PPdS [Pbcn]
functional: HSE06
calculated bandgap energy: 1.81 eV
observed: band gap 1.4 eV (single crystal, 300 to 450 K, thermal gap, twice the activation energy, resistivity vs temperature)

AsCsIn₂Sb [R-3m]
functional: r²SCAN+rVV10
calculated bandgap energy: 0.00 eV

Gd2Fe3Ni7 [Cmmm]
functional: r²SCAN
calculated bandgap energy: 0.00 eV

B₄Be₂GeO₂₈Si₅Sr₈ [P2]
functional: HSE06
calculated bandgap energy: 6.48 eV